Pd8Cu3 (C2/m) by PET-OMat-S (machine-learned potential) => wavenumber of the lowest-lying optical phonon at the Brillouin zone centre (negative if imaginary) 62.62 cm⁻¹
ordered BiSbS₁.₅Se₁.₅ (Pmc2₁) by SevenNet-0+D3(BJ) (machine-learned potential) => wavenumber of the lowest-lying optical phonon at the Brillouin zone centre (negative if imaginary) 24.92 cm⁻¹
Fe7Ni3 (C2/m) by EAM (force field) => wavenumber of the lowest-lying optical phonon at the Brillouin zone centre (negative if imaginary) 64.31 cm⁻¹
CoHfSi₂ (Cmcm) by DFT (PBEsol) => wavenumber of the lowest-lying optical phonon at the Brillouin zone centre (negative if imaginary) 84.45 cm⁻¹
C₂InSnTi₄ (P6̄m2) by DFT (PBEsol) => wavenumber of the lowest-lying optical phonon at the Brillouin zone centre (negative if imaginary) 68.88 cm⁻¹
CoP₂RuSc (I4̄m2) by MACE-MPA-0 (machine-learned potential) => wavenumber of the lowest-lying optical phonon at the Brillouin zone centre (negative if imaginary) 106.0 cm⁻¹
AlCo₄W (P3̄m1) by EAM (force field) => wavenumber of the lowest-lying optical phonon at the Brillouin zone centre (negative if imaginary) 32.24 cm⁻¹
GaSnTe (R3̄m) by rVV10 => wavenumber of the lowest-lying optical phonon at the Brillouin zone centre (negative if imaginary) 31.97 cm⁻¹
Pt₇Sn₃ (C2/m) by DFT (PBEsol) => wavenumber of the lowest-lying optical phonon at the Brillouin zone centre (negative if imaginary) 42.18 cm⁻¹
Co₃FeNi₈ (P3̄1m) by DFT (PBEsol) => wavenumber of the lowest-lying optical phonon at the Brillouin zone centre (negative if imaginary) 109.4 cm⁻¹
GaPt₂SbTi₂ (I4̄2d) by DFT (PBEsol) => wavenumber of the lowest-lying optical phonon at the Brillouin zone centre (negative if imaginary) 92.69 cm⁻¹
AuInSn (F-43m) by PET-OMat-S (machine-learned potential) => wavenumber of the lowest-lying optical phonon at the Brillouin zone centre (negative if imaginary) 100.5 cm⁻¹